Simulation summary

When MgZrTiO5 (space group Cmc21) is calculated with SevenNet-0 (machine-learned potential), the formation energy is -3.10 eV per atom.
We ran optPBE-vdW on the (001) PrNiGe2 surface (space group Cmcm) (4.2 Å slab) and found that its net spin moment is 0.64 μB per atom.
When the (11-20) Hf6InN surface (space group R-3) (8.4 Å slab) is calculated with r²SCAN+SOC (remark: doubtful: it includes the strain energy of another functional's geometry), the surface formation energy is 2.09 J/m2.
We ran r²SCAN+SOC on Ba2GaSi3 (space group Fmmm) and found that its density of electronic states g(E) within roughly 0.4 eV on either side of the Fermi level is 0.453 states/eV per atom.